Computed values

Task: estimate the AM05 result for Nb2VRu6Zn3 [Immm] (remark: doubtful: it includes the strain energy of another functional's geometry).
Answer: alloy formation enthalpy from the Fm-3m parent compounds NbRu2Zn and VRu2Zn 3.170 meV atom⁻¹